Calculated properties

With r²SCAN on r²SCAN+rVV10 geometries, we obtain for the adsorbed product of the step Ge-H* + SiMe3(NMe2) → Ge-SiMe3* + HNMe2 on Ge(111), with one H on each top Ge atom (coverage 0.80 per nm²) (remark: the product may have lower forms) a shift of the vacuum level by the adsorbate (relative to the adsorbate-free surface) of -0.36 eV. Calculations on the gas-phase oxidative-addition pathway from RhCl(PF₃) + HF to RhHClF(PF₃) with transition-state theory with Eckart tunneling on CCSD(T)//ωB97X-D3(BJ) (remark: the same calculation in ωB97M-V missed its lab check on rates; needs a change of spin, so may be far slower; another path, which needs no crossing of spins, may set the rate; may be far slower at low pressure; its basis overbinds saddles with such heavy atoms, so the barrier is probably too low) yield a log10 of the rate constant in cm³ molecule⁻¹ s⁻¹ (100 °C, singlet path, high-pressure limit) of -15.1, a log10 of the rate constant in cm³ molecule⁻¹ s⁻¹ (200 °C, singlet path, high-pressure limit) of -14.7, a log10 of the rate constant in cm³ molecule⁻¹ s⁻¹ (300 °C, singlet path, high-pressure limit) of -14.4 and a log10 of the rate constant in cm³ molecule⁻¹ s⁻¹ (400 °C, singlet path, high-pressure limit) of -14.2. With r²SCAN-D4/SMD//B3LYP-D4 with no outer waters, we obtain for the substitution of H₂O in [Pd(H₂O)₄]²⁺ by I⁻ to give [PdI(H₂O)₃]⁺ in water (remark: the same calculation in ωB97M-V/SMD missed its lab check; the method's mean absolute error on like measurements is 10.1 log units) a log10 of the binding constant at 25 °C of 16.2. With RPBE//r²SCAN+rVV10, we obtain for the reaction HBr(g) → HBr(surface, split or whole) on surface formed by adsorbing HBr on bare GaN(101̄0) at an areal density of 2.0 nm⁻² (surface area of 0.99 nm² per cell) (remark: not checked against measurements) a mean reaction energy (from zero up to this coverage) of -2.75 eV and a mean reaction energy (from 1.0 per nm² up to this coverage) of -2.91 eV. With r²SCAN, we obtain for C trapped at a vacancy of Ta in Ta2N (space group P-31m) (C next to 5 Ta, host N displaced off the lattice sites) (remark: rough, from a coarse k-mesh) a relaxation volume of -0.2 Å³. With G0W0@ωB97X-D3(BJ)//ωB97X-D3(BJ), we obtain for gaseous Hf(OMe)4(thf) (name: tetramethoxo(tetrahydrofuran)hafnium) (remark: not checked against measurements) a binding energy of occupied level 19 (counted from the highest, with levels of like energy grouped) of 19.9 eV, a binding energy of occupied level 20 (counted from the highest, with levels of like energy grouped) of 20.3 eV, a binding energy of occupied level 21 (counted from the highest, with levels of like energy grouped) of 21.4 eV, a binding energy of occupied level 22 (counted from the highest, with levels of like energy grouped) of 24.1 eV, a binding energy of occupied level 23 (counted from the highest, with levels of like energy grouped) of 25.1 eV and a binding energy of occupied level 24 (counted from the highest, with levels of like energy grouped) of 29.4 eV. Calculations on Niᵢ migration in tungsten (space group Pm3̄n) with r²SCAN yield a Bader charge of Ni (at the transition state) of -0.81 e, a magnetic moment of Ni (at the transition state) of 0 μB, a relaxation volume (at the transition state) of 15.1 Å³ and a shortest Ni-W distance (at the transition state) of 2.09 Å. With r²SCAN on r²SCAN+rVV10 geometries, we obtain for a vacuum-separated HfO₂ (100) slab containing 6 cation planes and constructed from the non-centrosymmetric orthorhombic structure (space group Pca2_1) (c as the polar axis, adsorbate-free 1×2 supercell of area 51 Å² containing 1 Be_Hf and 1 V_O, dopants in the first cation layer from the surface) (remark: not checked against measurements; the doped film is only metastable) a solution energy (taking up wurtzite BeO and giving off monoclinic HfO2) of 0.268 eV per Be and a change on doping in the vacuum-level step (face near the dopants minus far face) of 0.05 eV. With r²SCAN-D4/SMD//B3LYP-D4, we obtain for Y-O bond breaking by F⁻(aq) in Y₂O₃ modeled as an Y(OH)F(H₂O)-OY(OH)₂(H₂O) cluster (3 additional explicit waters, etchant concentration 1 mol/L, via initial coordination of the entering group to the metal) (remark: this method missed its lab check; rough, as its top isn't a saddle; the metal has fewer neighbors than in many solids, so may react far more easily than its film; the metal may hold too few waters; ωB97M-V's barriers on metals are below measured ones; forms with a further bridge, which can be much lower, were left out) a Gibbs energy barrier at 25 °C (largest rise from the reactants or any minimum reached first) of 31.5 kJ/mol and a log10 of the Eyring rate per bond in s⁻¹ (25 °C, 1 mol/L of etchant) of 7.3. With r²SCAN with half a core hole, we obtain for an O atom (neighbours Ga at 1.86 Å (which has 4 O), Zn at 1.99 Å (4 O), Zn at 2.09 Å (4 O), In at 2.18 Å (6 O)) in amorphous oxide with a metal composition of In:Ga:Zn = 2:1:3 (pristine, quenched model 7, 1 eV broadening, energies calibrated against the measured ZnO peak) (remark: not checked against measurements; a learned potential made the glass) a peak cross-section of the O K-edge absorption (1st of 2 peaks) of 1.41 Mb and a peak cross-section of the O K-edge absorption (2nd of 2 peaks) of 1.28 Mb. With r²SCAN+rVV10, we obtain for a shorted metal-ferroelectric-metal structure of Pca2_1 HfO₂(001) with Ag(111) as top and bottom electrodes (8 cation layers thick, fcc Ag strained to match the film, abrupt interfaces, single domain, polarization referenced to cubic fluorite) (remark: not checked against measurements) an out-of-plane electric field in the film (negative if it opposes the polarization) of -0.2 MV/cm. Calculations on an extra Pd atom in hydrogenated amorphous silicon nitride (SiN:H) with 20% H (charge 0, mean over cells' lowest sites) with HSE06 on r²SCAN geometries (remark: not checked against measurements; the glass is a bond-switching model; the guest binds to a flaw of the glass in some cells) yield a solution energy (against a free Pd atom) of -2.07 eV. With rev-vdW-DF2//r²SCAN+rVV10, we obtain for the etch step (*Si)2SiCl2 + F2(g) → (*Si)SiCl2F + *SiF (F2 breaking the Si-Si back bond; once the site has reacted with 1 Cl2) on Si(111) whose top-layer Si atoms each carry one Cl (surface area of 1.15 nm² per cell) (remark: not checked against measurements; an adsorbed atom starts beneath the surface; includes the strain of a crowded layer) an adsorption energy before reaction (negative if bound) of -0.17 eV. With rev-vdW-DF2, we obtain for the sublimation 1/2 Ga2(C2H6NO)2(Et)4(s) → GaC6H16NO(g) (C2H6NO has SMILES NCC[O-]) (P21/c molecular solid, 2 f.u. in each primitive cell, hypothetical packing borrowed from the analogous aluminum compound) (remark: this method missed its lab check on differences between like compounds; the molecule's bonding changes as it leaves the crystal; this functional's sublimation energies depend on the pseudopotentials) a static sublimation energy (no vibrations) of 112.5 kJ/mol and a sublimation enthalpy at 298 K of 108.3 kJ/mol. With ωB97M-V/SMD//B3LYP-D4, we obtain for the third intermediate along the aqueous OH⁻ etching pathway of silicon nitride, modeled as Si-N bond cleavage in the SiF₃-NHSiH₃ cluster (4 further explicit waters, etchant at 1 mol/L, associative path; at this point: adduct) a Si-N Wiberg bond order (bond to the leaving group) of 0.35, an intrinsic atomic orbital charge on the central Si of 1.96 e, an intrinsic atomic orbital charge on the leaving N of -0.95 e and a Si-O Wiberg bond order (new bond) of 0.92. Calculations on cleavage of hydrogen from surface-bound CH₃O, with HCHO and H both staying adsorbed, on Mo₅Si₃(110) terminated by silicon with RPBE//rev-vdW-DF2 yield an activation barrier from the adsorbed reactant of 1.48 eV. Calculations on an O atom (bonded to 3 Ga; to 4 Ga without the defect; 2.91 Å from the defect) at interstitial H (charge -1; as a hydroxyl; nearest metals Ga at 2.4 Å, In at 2.6 Å, Ga at 2.7 Å, Ga at 2.8 Å and Ga at 3.1 Å) in amorphous In-Ga oxide (In:Ga = 1:2) with HSE06 on r²SCAN geometries (remark: such values missed their lab check; a learned potential made the glass; metals trap two of the electrons, and in HSE06 such forms are almost never as stable as charge +1; includes a lasting rearrangement of the glass) yield a quadrupole coupling C_Q of ¹⁷O of 4.86 MHz. Calculations on an oxygen–oxygen defect pair (Oᵢ–Oᵢ) in cubic yttrium(III) oxide (space group Ia3̄) (charge +1, spin 1/2, about C1 symmetry, nucleus: Y with 6 O at 2.16 to 2.32 Å, 2.3 Å from the atom with the most spin) with HSE06 (remark: the isotropic part lacks core polarization) yield an isotropic ⁸⁹Y hyperfine coupling a of 2.92 MHz and an axial ⁸⁹Y hyperfine coupling b (A∥ = a + 2b) of -0.13 MHz. Calculations on an O atom (bonded to 2 In and 2 Ga; to 2 In and 1 Ga without the defect; 2.80 Å from the defect) at an O vacancy holding two H (charge 0; as two H on metals; the missing O was bonded to 2 Ga and 1 Zn; nearest metals Ga at 1.7 Å, Zn at 2.6 Å, Ga at 2.6 Å, Ga at 3.1 Å and Ga at 3.1 Å) in amorphous oxide with a metal composition of In:Ga:Zn = 1:2:1 with r²SCAN (remark: such values missed their lab check; a learned potential made the glass; includes a lasting rearrangement of the glass) yield a quadrupole coupling C_Q of ¹⁷O of 2.61 MHz and a field-gradient asymmetry η of 0.51. Calculations on Hf-site Ga near the a-HfO₂/a-InGaZn₄O₇ interface (1.2 Å into the amorphous HfO2 from interface 2, at a site bonded to 6 O, Fermi level at the VBM of amorphous InGaZn4O7, against α-Ga and hcp Hf) with HSE06 (remark: one site in one model; not converged with the cell's size; a hybrid's energy for a metal is a doubtful reference; not checked against measurements) yield a formation energy (charge -1) of 7.72 eV. Calculations on interstitial H in amorphous In-Ga-Zn oxide (In:Ga:Zn = 3:2:1) (174-atom sample no. 2) with HSE06 (relaxed in HSE06) + transition-state theory with r²SCAN prefactors (remark: a learned potential made the glass; the activation energy is too high, to judge by measurements) yield a log10 of the defect's diffusivity in cm²/s (at 100 °C, Fermi level at the conduction band minimum, with trapping at charge -1) of -15.2. With LAK on r²SCAN geometries, we obtain for an O atom (bonded to 3 Ga; 3.09 Å from the defect) (the lower in coupling of 2 such) at interstitial H (charge -1; as a hydroxyl; nearest metals Ga at 2.4 Å, Ga at 2.5 Å, Ga at 2.7 Å, Ga at 2.9 Å and Ga at 3.2 Å) in Ga₂O₃ (amorphous) (remark: such values missed their lab check; a learned potential made the glass; metals trap two of the electrons; includes a lasting rearrangement of the glass) a quadrupole coupling C_Q of ¹⁷O of 5.11 MHz. Calculations on a surface N atom (bonded to 3 Al, and to Si of the adsorbate; 0.2 Å above the adsorbate-free surface's top heavy atom) beside reacted SiH2I2 (split into H2ISi (on Al and N) and I (on Al)) on bare AlN(10-10) (coverage 1.08 per nm²) with r²SCAN on r²SCAN+rVV10 geometries (remark: other products may be lower) yield a Bader charge of N (ground state) of -2.38 e and a Bader charge of N (with the core hole, counting its charge) of -1.78 e. Calculations on a single Pb adatom on Pd(111) with r²SCAN+rVV10 (remark: this method missed its lab check on barriers; the slab's magnetism may be an artefact) yield a hopping diffusion barrier in the easiest direction of 0.112 eV.